orthorhombic TiNb5SnTe (Pmm2) / r²SCAN+rVV10 / net magnetization: 0.0 μ_B/atom
trigonal FeCu3Al6 (P-3m1) / r2SCAN / G-modulus: 84 GPa / E-modulus: 205 GPa
K2SnNb3O9 (P3m1) / r2SCAN / RMS Fermi velocity vF,rms: 5.05 10⁵ m/s
tetragonal AuBe2 (I4/mmm) / PBEsol / density: 10.71 g/cm³ / energy above the lowest-energy combination of other phases: 54 meV/atom / DOS(EF): 0.19 per eV per atom
orthorhombic Re6RuOs (Pmm2) / r2SCAN / average volume per atom: 14 Å3/atom
orthorhombic Ni3Sc12N12H2 (Immm) / r2SCAN / density: 4.68 g/cm³ / energy above the lowest-energy combination of other phases: 45 meV/atom / cohesive energy (E_coh): 6.05 eV atom⁻¹ / DOS(EF): 0.11 per eV per atom
L12 MgAl3 / anisotropic Eliashberg theory in PBEsol / anisotropic Eliashberg Tc: 0.4 K
orthorhombic LiCa2NiN2 (Pmmm) / r2SCAN / G-modulus: 47 GPa / E-modulus: 119 GPa
monoclinic DyZrNS2 (C2/m), gap: G0W0, wavelength: 589, thickness: 500 / r2SCAN (remark: 4f levels left out) / calculated Kane energy at the minimum direct band gap: 0.01 eV
tetragonal CdV4O9 (P4/n), temperature: 300 / Boltzmann equation in PET-OMat, on a structure that the potential relaxed and DFT didn't / wave-like tunneling fraction of κL at room temperature from the Boltzmann transport equation with a machine learning potential: 16.48 % / τ_4ph⁻¹/τ_tot⁻¹ for heat-carrying phonons at room temperature (machine-learned potential, Boltzmann equation): 10.3 % / mean free path above which phonons carry half of the heat at room temperature (Boltzmann transport, machine-learned potential): 8.3 nm / a-axis lattice thermal conductivity at room temperature (BTE, machine-learned potential): 2.94 W/m-K / κph,b (300 K, MLIP + BTE): 2.94 W/m-K / c-axis lattice thermal conductivity at room temperature from the Boltzmann transport equation with a machine-learned potential: 1.83 W/m-K
CaCu4Au (Cmmm) / r2SCAN / density: 8.63 g/cm³ / cohesive energy (E_coh): 3.75 eV atom⁻¹ / DOS(EF): 0.382 per eV per atom
cubic FeCo3Ga4 (Im-3m) / PBEsol / bulk modulus B0: 204 GPa